Calculated properties

Task: estimate the ωB97X-D3(BJ) result for an intermediate species in the vapor-phase oxidative addition Ni(CO)3 + PH3 → NiH(PH2)(CO)3 (singlet spin state, old bonds retained alongside the new).
Answer: entropy at 298 K and 1 bar relative to the separated reactants -123.6 J/(mol K) and total Hirshfeld charge on the first reactant's atoms -0.06 e

Task: estimate the ωB97X-D3(BJ) result for the pre-reactive complex for gas-phase ligand exchange between MoH2Cl3 and AlH3 to form MoH3Cl2 and AlH2Cl (doublet spin state).
Answer: entropy at 298 K and 1 bar relative to the separated reactants -161.5 J/(mol K), Mo-Al distance (additional bond between the two reactants) 2.71 Å, Mo-Al Mayer bond order (additional bond between the two reactants) 0.54, H-Al distance (additional bond between the two reactants) 1.71 Å, H-Al Mayer bond order (additional bond between the two reactants) 0.46 and total Hirshfeld charge on the first reactant's atoms -0.03 e

Task: estimate the ωB97X-D3(BJ) result for the product complex of the gas-phase abstraction Sb(N(CH3)2)3 + O → Sb(CH3NCH2)(N(CH3)2)2 + OH (triplet).
Answer: entropy at 298 K and 1 bar relative to the separated reactants -84.9 J/(mol K), Sb-O distance (additional bond between the two reactants) 1.97 Å, Sb-O Mayer bond order (additional bond between the two reactants) 0.96, total Hirshfeld charge on the first reactant's atoms 0.36 e and net spin population on the first reactant's atoms 1.98

Q: What does ωB97X-D3(BJ) give for the product complex (PC) for the ligand exchange GaH2(CH3)(g) + AlH3(g) → GaH3(g) + AlH2(CH3)(g) (spin multiplicity 1)?
A: The entropy at 298 K and 1 bar relative to the separated reactants is -148.5 J/(mol K), the Ga-Al distance (additional bond between the two reactants) is 2.57 Å, the Ga-Al Mayer bond order (additional bond between the two reactants) is 0.38, the Ga-H distance (additional bond between the two reactants) is 1.73 Å, the Ga-H Mayer bond order (additional bond between the two reactants) is 0.49 and the H-Al distance (additional bond between the two reactants) is 1.76 Å.

Task: estimate the ωB97X-D3(BJ) result for the product complex of the gas-phase abstraction Ti(CH3)2Cp2 + O → Ti(CH2)(CH3)Cp2 + OH (triplet spin state).
Answer: entropy at 298 K and 1 bar relative to the separated reactants -99.4 J/(mol K), total Hirshfeld charge on the first reactant's atoms 0.19 e and net spin population on the first reactant's atoms 1.01

Task: estimate the ωB97X-D3(BJ) result for the reactant complex for gas-phase oxidative addition of SiH2Cl2 to Mo(CH2CHCHCH2)2 to give Mo(CH2CHCHCH2)2(SiH2Cl)Cl (triplet spin state).
Answer: entropy at 298 K and 1 bar relative to the separated reactants -166.3 J/(mol K), total Hirshfeld charge on the first reactant's atoms -0.10 e and net spin population on the first reactant's atoms 1.93

Task: estimate the ωB97X-D3(BJ) result for an intermediate of the gas-phase oxidative addition Ir(EtCp)(CO) + SiH2Cl2 → IrH(SiHCl2)(EtCp)(CO) (triplet, both the breaking and the forming bonds present).
Answer: entropy at 298 K and 1 bar relative to the separated reactants -179.7 J/(mol K), Ir-Cl distance (additional bond between the two reactants) 3.05 Å, Ir-Cl Mayer bond order (additional bond between the two reactants) 0.16, total Hirshfeld charge on the first reactant's atoms 0.22 e and net spin population on the first reactant's atoms 1.45

Task: estimate the ωB97X-D3(BJ) result for the product complex (PC) for the ligand exchange SnCl2(g) + AlI3(g) → SnClI(g) + AlClI2(g) (spin multiplicity 1).
Answer: entropy at 298 K and 1 bar relative to the separated reactants -167.9 J/(mol K), Sn-I distance (additional bond between the two reactants) 2.88 Å, Sn-I Mayer bond order (additional bond between the two reactants) 0.66, Cl-Al distance (additional bond between the two reactants) 2.22 Å, Cl-Al Mayer bond order (additional bond between the two reactants) 0.78 and total Hirshfeld charge on the first reactant's atoms 0.02 e

Q: What does ωB97X-D3(BJ) give for an intermediate species in the vapor-phase oxidative addition RhCl(PF3) + GeH4 → RhH(GeH3)Cl(PF3) (triplet, both the breaking and the forming bonds present)?
A: The entropy at 298 K and 1 bar relative to the separated reactants is -133.9 J/(mol K), the Rh-H distance (additional bond between the two reactants) is 1.93 Å, the Rh-H Mayer bond order (additional bond between the two reactants) is 0.29, the total Hirshfeld charge on the first reactant's atoms is -0.16 e and the net spin population on the first reactant's atoms is 1.77.

Task: estimate the ωB97X-D3(BJ) result for the reactant complex of the gas-phase protolysis MoCl4F + HF → MoCl3F2 + HCl (doublet).
Answer: entropy at 298 K and 1 bar relative to the separated reactants -118.7 J/(mol K), total Hirshfeld charge on the first reactant's atoms -0.10 e and net spin population on the first reactant's atoms 0.99

Task: estimate the ωB97X-D3(BJ) result for an intermediate in the gas-phase exchange of ligands between YCl3 and Al(C2H5)3 to give Y(C2H5)Cl2 and Al(C2H5)2Cl (singlet spin state, old bonds retained alongside the new).
Answer: entropy at 298 K and 1 bar relative to the separated reactants -200.7 J/(mol K), Y-C distance (additional bond between the two reactants) 2.78 Å, Y-C Mayer bond order (additional bond between the two reactants) 0.18 and total Hirshfeld charge on the first reactant's atoms -0.14 e

Task: estimate the ωB97X-D3(BJ) result for the product complex of the gas-phase protolysis Ru(C2H5)Cp(CO)2 + HBr → Ru(C2H5)Br(CO)2 + CpH (spin multiplicity 1).
Answer: entropy at 298 K and 1 bar relative to the separated reactants -151.3 J/(mol K) and total Hirshfeld charge on the first reactant's atoms 0.29 e

Q: What does ωB97X-D3(BJ) give for the reactant complex of the gas-phase protolysis Co(acac)2 + H2O2 → Co(acac)(OOH) + Hacac (quartet; Hacac: acetylacetone (enol), acac: acetylacetonate)?
A: The entropy at 298 K and 1 bar relative to the separated reactants is -151.9 J/(mol K), the total Hirshfeld charge on the first reactant's atoms is 0.13 e and the net spin population on the first reactant's atoms is 3.00.

Task: estimate the ωB97X-D3(BJ) result for the pre-reactive complex for gas-phase ligand exchange between HfF4 and SiCl(CH3)3 to form HfClF3 and SiF(CH3)3 (spin multiplicity 1).
Answer: entropy at 298 K and 1 bar relative to the separated reactants -142.8 J/(mol K) and total Hirshfeld charge on the first reactant's atoms -0.24 e

Q: What does ωB97X-D3(BJ) give for the encounter complex in the gas-phase protolytic reaction of HfCl4 with PH3 yielding Hf(PH2)Cl3 and HCl (spin multiplicity 1)?
A: The entropy at 298 K and 1 bar relative to the separated reactants is -136.3 J/(mol K) and the total Hirshfeld charge on the first reactant's atoms is -0.23 e.

Task: estimate the ωB97X-D3(BJ) result for the pre-reactive complex in the gas-phase reaction of YCl3 with (CH3)2NNH2 forming Y(CH3N(CH3)NH)Cl2 and HCl (spin multiplicity 1).
Answer: entropy at 298 K and 1 bar relative to the separated reactants -165.4 J/(mol K) and total Hirshfeld charge on the first reactant's atoms -0.44 e

Q: What does ωB97X-D3(BJ) give for the product complex of the gas-phase ligand exchange Ir(acac)(cod) + TiCl4 → Ir(cod)Cl + Ti(acac)Cl3 (singlet; acac: acetylacetonate, cod: 1,5-cyclooctadiene)?
A: The entropy at 298 K and 1 bar relative to the separated reactants is -180.4 J/(mol K), the Ir-Cl distance (additional bond between the two reactants) is 2.40 Å, the Ir-Cl Mayer bond order (additional bond between the two reactants) is 0.44 and the total Hirshfeld charge on the first reactant's atoms is 0.18 e.

Q: What does ωB97X-D3(BJ) give for the product complex of the gas-phase protolysis Ti(N(CH3)2)3Cp + HI → Ti(N(CH3)2)3I + CpH (spin multiplicity 1)?
A: The entropy at 298 K and 1 bar relative to the separated reactants is -113.7 J/(mol K) and the total Hirshfeld charge on the first reactant's atoms is 0.18 e.

Task: estimate the ωB97X-D3(BJ) result for the reactant complex of the gas-phase oxidative addition MoHCp(CO)2 + HCl → MoH2CpCl(CO)2 (spin multiplicity 1).
Answer: entropy at 298 K and 1 bar relative to the separated reactants -132.1 J/(mol K) and total Hirshfeld charge on the first reactant's atoms -0.19 e

Q: What does ωB97X-D3(BJ) give for the product complex of the gas-phase reaction MoOCl4 + Si(OH)3(Si(OH)3) → MoO(Si(OH)3)Cl3 + SiCl(OH)3 (singlet; second reactant: a molecular model of an oxygen vacancy, which is an Si-Si bond; surface modeled: silica)?
A: The entropy at 298 K and 1 bar relative to the separated reactants is -190.3 J/(mol K), the Mo-O distance (additional bond between the two reactants) is 2.40 Å, the Mo-O Mayer bond order (additional bond between the two reactants) is 0.22, the Cl-Si distance (additional bond between the two reactants) is 2.65 Å, the Cl-Si Mayer bond order (additional bond between the two reactants) is 0.24 and the total Hirshfeld charge on the first reactant's atoms is -0.21 e.

Task: estimate the ωB97X-D3(BJ) result for the reactant complex for gas-phase abstraction from In(CH3)3 by atomic fluorine to give In(CH2)(CH3)2 and HF (doublet spin state).
Answer: entropy at 298 K and 1 bar relative to the separated reactants -105.2 J/(mol K), In-F distance (additional bond between the two reactants) 2.00 Å, In-F Mayer bond order (additional bond between the two reactants) 0.75, total Hirshfeld charge on the first reactant's atoms 0.42 e and net spin population on the first reactant's atoms 0.99

Q: What does ωB97X-D3(BJ) give for an intermediate of the gas-phase addition MoO2(acac)2 + BCl3 → MoO(BCl2O)(acac)2Cl (singlet, with both the old and the new bonds; acac: acetylacetonate)?
A: The entropy at 298 K and 1 bar relative to the separated reactants is -188.1 J/(mol K) and the total Hirshfeld charge on the first reactant's atoms is 0.28 e.

Task: estimate the ωB97X-D3(BJ) result for an intermediate in the gas-phase exchange of ligands between MoO2I2 and TiCl4 to give MoO2ClI and TiCl3I (singlet spin state, old bonds retained alongside the new).
Answer: entropy at 298 K and 1 bar relative to the separated reactants -160.8 J/(mol K) and total Hirshfeld charge on the first reactant's atoms 0.09 e

Q: What does ωB97X-D3(BJ) give for the reactant complex of the gas-phase reaction MoO2(acac)2 + cyclo[NHSiH2NHSiH2] → MoO2(cyclo[NSiH2NHSiH2])(acac) + Hacac (singlet; second reactant: a molecular model of a silazane ring of two Si; surface modeled: silicon nitride; Hacac: acetylacetone (enol), acac: acetylacetonate) (remark: a structure keeps a stray imaginary mode)?
A: The entropy at 298 K and 1 bar relative to the separated reactants is -168.5 J/(mol K).